otherwise clean silicon(001)-2×1, strained by −3.0% in-plane, reaction SiH2Cl* → SiH2* + Cl* (decomposition of an adsorbed fragment; the group's Cl moves to a surface Si atom that is three or more bonds from its site, and its Si atom bonds to a surface Si atom that is two bonds from its site) at the two atoms of one dimer (Si-SiH2Cl and Si-Cl), periodic surface cell, 2.22 nm²
functional: transition-state theory on rev-vdW-DF2//r2SCAN+rVV10
remark: r2SCAN+rVV10 missed its lab check on barriers; a state with two lone dangling bonds may have a lower, spin-polarized form
log10 of k in 1/s for the activated step at a temperature of 400 °C: 8.3
log10 of k in 1/s for the activated step at a temperature of 600 °C: 9.1
log10 of k in 1/s for the activated step at a temperature of 800 °C: 9.6
log10 of k in 1/s for the activated step at a temperature of 1000 °C: 9.9

β-Si₃N₄(0001) with mixed NH₂ (6.0 per nm²) and NH (6.0 per nm²) termination, reaction N-H* + SiMe2(NMe2)2 → N-SiMe(NMe2)2* + CH4 (first ligand exchange), periodic surface cell, 1.50 nm²
functional: transition-state theory on ωB97M-V//r2SCAN+rVV10 with a CCSD(T) cluster correction
remark: r2SCAN+rVV10 missed its lab check on barriers
log10 k_ads→TS (k in s⁻¹) at 100 °C: -23.6
log10 k_ads→TS (k in s⁻¹) at 200 °C: -16.1
log10 k_ads→TS (k in s⁻¹) at 300 °C: -11.2
log10 k_ads→TS (k in s⁻¹) at 400 °C: -7.8

Si(001)-(2×1)-Cl surface with the in-plane lattice strained −1.5% from its unstrained value, reaction Ge (second layer) + Si (top layer) → Ge (top layer) + Si (second layer) (direct exchange between the top two layers; the two bonded atoms swap places directly, with no adatom or vacancy to help), periodic surface cell, 2.29 nm²
functional: transition-state theory on RPBE//r2SCAN+rVV10
remark: not checked against measurements
log10 of k in 1/s for the activated step at a temperature of 400 °C: -10.4
log10 of k in 1/s for the activated step at a temperature of 600 °C: -4.9
log10 of k in 1/s for the activated step at a temperature of 800 °C: -1.4
log10 of k in 1/s for the activated step at a temperature of 1000 °C: 0.9

low-cristobalite SiO₂(101) with 4.9 single silanol groups per square nanometre, reaction In-O-H* + Hf(NMe2)4 → In-O-Hf(NMe2)3* + HNMe2 (next cycle's ligand exchange; following O-H* + InMe3 → O-InMe2* + CH4 and then O-InMe2* + H2O → O-InMe(OH)* + CH4 and then O-InMe(OH)* + H2O → O-In(OH)2* + CH4; the grafted In is bonded to one O and one OH of the surface), periodic surface cell, 1.63 nm²
functional: transition-state theory on RPBE//r2SCAN+rVV10
remark: r2SCAN+rVV10 missed its lab check on barriers; a barrierless path may exist; a lower path may exist; the products lie above the transition state
log10 k_ads→TS (k in s⁻¹) at 100 °C: 10.2
log10 k_ads→TS (k in s⁻¹) at 200 °C: 10.7
log10 k_ads→TS (k in s⁻¹) at 300 °C: 11.0
log10 k_ads→TS (k in s⁻¹) at 400 °C: 11.2

bare a-HfO₂, etch step *OH + *OH → *O + H2O(g) (H2O forming from OH and a neighbouring OH; once the site has reacted with 2 HCl), 1.19 nm^2 surface supercell
functional: transition-state theory on ωB97M-V//r2SCAN+rVV10
remark: not checked against measurements; one patch of a glass that a learned potential made; the initial surface may have a lower form; the products lie above the transition state
log10 of the rate constant of the barrier-crossing step at 25 °C, with k in s⁻¹: -7.8
log10 of the rate constant of the barrier-crossing step at 250 °C, with k in s⁻¹: 1.2
log10 of the rate constant of the barrier-crossing step at 600 °C, with k in s⁻¹: 6.0